Compound	Symmetry	Method	Remark	Energy of formation [eV/atom]
LaAgPdIn	R3m	hybrid DFT (HSE06)	doubtful: it includes the strain energy of another functional's geometry	-0.7
YHOSe	#11	r²SCAN+D3(BJ)	doubtful: it includes the strain energy of another functional's geometry	-2.2
YSc₆GaN₈	#65	PET-MAD-S 1.6 (machine-learned potential)	-	-1.9
Ti₃ZnAlIn	#139	DFT (r2SCAN)	-	-0.3
Ga2BiSbO8	Cmmm	PBEsol+D3(BJ)	doubtful: it includes the strain energy of another functional's geometry	-1.5
CaLaTi₂O₆	#155	SevenNet-l3i5 (machine-learned potential)	-	-3.2
Al₃GaTiO₈	#8	DFT-PBEsol	-	-2.8
Pb₃Si₂	#166	DFT (LDA)	-	0.3
GeHfO₄	#20	DFT (r2SCAN)	-	-2.6
Y₂LuAlO₆	#148	r²SCAN+D3(BJ)	doubtful: it includes the strain energy of another functional's geometry	-3.7
RbCaCO₃F	#187	r²SCAN+D3(BJ)	-	-2.6
PbSi₂Ge₃	#156	PET-OMAD-S (machine-learned potential)	-	0.2
Ti3InB4	Pmmm	hybrid DFT (HSE06)	-	-0.8
Y₂Sb	#129	r²SCAN+SOC	-	-1.0
Co₂Pt₂CuAl	#99	MACE-MPA-0 (machine-learned potential)	-	-0.2
CaHg2Cd2S5	Imm2	DFT-PBEsol	-	-0.7
V₅Pd	#123	hybrid DFT (HSE06)	-	-0.1
Zr₃Sc₃Ru₂Au₄	#139	DFT (r2SCAN)	-	-0.7
Cu₂ZnGeTe₄	#82	rSCAN	doubtful: it includes the strain energy of another functional's geometry	-0.2
NaLiNb2S4	P-3m1	DFT (r2SCAN)	-	-1.5
Ca₄SnPbTe₆	#12	PET-OMAD-S (machine-learned potential)	-	-1.2
MoNi₆In	#123	DFT (r2SCAN)	-	0.0
Ca₂InNi₂	#71	DFT (r2SCAN)	-	-0.3
Ti3GeN2	P63/mmc	PET-MAD-S 1.6 (machine-learned potential)	-	-1.6
Ni₅GeAs	#123	BEEF-vdW	-	-0.2
V₂Ir₃Sn	#123	hybrid DFT (HSE06)	-	-0.4
MgZn2WAs4	I-42m	SOGGA11	-	0.0
YZrBi	#129	OFR2	-	-0.7
Cd4ZnS4Se	R3m	MACE-MPA-0 (machine-learned potential)	-	-0.7
Zr4Nb3	I4/mmm	hybrid DFT (HSE06)	-	0.2
Hf₂TaSn	#40	r²SCAN+D3(BJ)+SOC	-	-0.2
Hf3TaS6Se2	C2/m	HSE06+D3(BJ)	-	-1.6